First-principles data

(110) MgF2, ligand transfer F* + TiCl4 → Cl* + TiFCl3, which hands Cl to a top Mg atom (originally bonded to 5 F), simulation cell with a 1.58 nm² cross-section parallel to the surface / rev-vdW-DF2//r²SCAN+rVV10 (remark: not checked against measurements; the ligand ends on another atom) / reaction energy from the separated reactants to the separated products: 0.21 eV
the reaction O2* → 2 O* on Rh(211) precovered with 1.7 (MeCp) per nm², 1.78 nm² cell / optB88-vdW//rev-vdW-DF2 (remark: the same calculation in rev-vdW-DF2 missed its lab check on clean surfaces' barriers; the layer has a lower arrangement that the search missed; counts from the reactant's rearranged layer; the top may be too high, as its layer is in a higher form than the reactant's) / reverse reaction barrier with respect to separately adsorbed products: 2.48 eV